{"compound": "Si3H8* → SiH3SiHSiH3* + H* on F-precovered, Si-terminated NbSi2(10-12) (16.3 F/nm²)", "system": "cell cross-section 1.53 nm^2", "method": "rev-vdW-DF2", "remark": "this method missed its lab check on clean surfaces' barriers; the surface itself rearranges; the layer rearranges into a lower form than its reference; it may split as it lands; the layer has a lower arrangement that the search missed; counts from the reactant's rearranged layer; may include a further rebuilding of the surface", "activation energy from the adsorbed reactant [eV]": 1.03}